trigonal Ni6ZrGe6 in P-31m by HSE06 => density of states within about 0.4 eV of the Fermi level 0.429 states/eV per atom
MoRu10Co in R-3, Ir substituting for Co, 1 in 4 by AM05 => density of states within about 0.4 eV of the Fermi level 1.102 states/eV per atom
rhombohedral Bi2RuNaO6 in R3 by HSE06 => density of states within about 0.4 eV of the Fermi level 0.317 states/eV per atom
tetragonal Au2Sc3Mg in P4/mmm, neutral point defect Mg_Sc (14-fold site), 54-atom cell by HSE06 => density of states within about 0.4 eV of the Fermi level 0.563 states/eV per atom
monoclinic Co2La4Mg3 in P2/m, neutral point defect Vac_Mg (10-fold site), 36-atom cell by MS-PBEl => density of states within about 0.4 eV of the Fermi level 0.915 states/eV per atom
monoclinic In3Sr2 in C2/m, point defect Hg_In (site 1 of 3), 1 in 18 by PBEsol => density of states within about 0.4 eV of the Fermi level 0.755 states/eV per atom
La7Pt28Al19Sn2 in P1, far pair by optB88-vdW => density of states within about 0.4 eV of the Fermi level 0.310 states/eV per atom
monoclinic Ir2La5O12 in C2/m, point defect Sn_Ir, 1 in 4 by r2SCAN (remark: doubtful: a missing or small moment may come from starting with too little spin, or none) => density of states within about 0.4 eV of the Fermi level 0.310 states/eV per atom